Computed values

Calculations on pyrite-type RuS2 (Pa-3) with r2SCAN+rVV10 yield a heat of formation of -0.7 eV/atom. In experiments on it, the formation enthalpy is -47 kcal/mol (298 K).

With r2SCAN+rVV10, we obtain for SmBiS3 (Pnma) a heat of formation of -1.4 eV/atom.

With r²SCAN, we obtain for TiCu2P (I41/amd) a heat of formation of -0.6 eV/atom.

Calculations on Ti4Zn3Al (Pmmm) with r²SCAN yield a heat of formation of -0.3 eV/atom.

With r²SCAN, we obtain for monoclinic AgCdCuSe4Si (Pc) a heat of formation of -0.5 eV/atom.

Calculations on Ca2PbO4 (Pbam) with r²SCAN yield a heat of formation of -2.4 eV/atom.

With r2SCAN+U+rVV10, we obtain for scheelite-type europium(II) molybdate a heat of formation of -2.7 eV/atom.

Calculations on orthorhombic IrMnSi (Pnma) with r²SCAN yield a heat of formation of -0.7 eV/atom.

Calculations on monoclinic CsF7Sb2 (C2/c) with r²SCAN yield a heat of formation of -2.7 eV/atom.

With HSE, we obtain for SrCu3Sn4O12 (Im-3) a heat of formation of -1.5 eV/atom.

Calculations on trigonal Cu2PtSc3 (P-3m1) with r²SCAN yield a heat of formation of -0.7 eV/atom.

Calculations on monoclinic AlBrO3Sr2 (P2_1/c) with r²SCAN yield a heat of formation of -3.0 eV/atom.